| Compound | Case | Functional | Remark | Result |
|---|---|---|---|---|
| β-Si$_{3}$N$_{4}$ (0001) facet functionalized with NH$_{2}$ at 6.0/nm² and NH at 6.0/nm² | N atom (in C10H24N3W; bonded to 2 C and W) of the adsorbed product of the step N-H* + W(NtBu)2(NMe2)2 → N-W(NtBu)2(NMe2)* + HNMe2, adsorbed at an areal density of 0.67/nm² | r2SCAN ΔSCF on r2SCAN+rVV10 geometries | not checked against measurements; the product may have lower forms | core-level N 1s binding-energy shift (relative to N bonded to 2 C and W in gaseous W(NtBu)2(NMe2)2) -0.77 eV; initial-state part of the N 1s shift (relative to N bonded to 2 C and W in gaseous W(NtBu)2(NMe2)2) 0.02 eV; final-state (screening) part of the N 1s shift (relative to N bonded to 2 C and W in gaseous W(NtBu)2(NMe2)2) -0.79 eV |
| α-quartz silicon dioxide | copper interstitial adjacent to nitrogen replacing oxygen, charge 0, atom: N with 2 Si at 1.66 Å and 1 Cu at 1.84 Å, part of the defect | PBEsol ΔSCF on r2SCAN geometries | such values missed their lab check | N 1s BE shift referenced to the nitrogen-on-oxygen defect with charge -1 2.23 eV |
| bare (0001)-oriented ruthenium surface | N atom (in C8H24N4Ta; bonded to 2 C and Ta; N-C 1.44 Å, N-Ta 2.07 Å) of reacted Ta(NMe2)5 (split into C8H24N4Ta (on Ru) and C2H6N (on Ru)), adsorbed at an areal density of 0.99/nm² | RPBE ΔSCF on r2SCAN+rVV10 geometries | not checked against measurements; other products may be lower; the hole is probably overscreened in this small cell; a charge-transfer final state, so the main line may lie higher | N 1s core-level shift with respect to the mean of the nonequivalent N sites bound to 2 C and Ta in gaseous PDMAT after adding the adsorbate-free surface's work function 0.04 eV |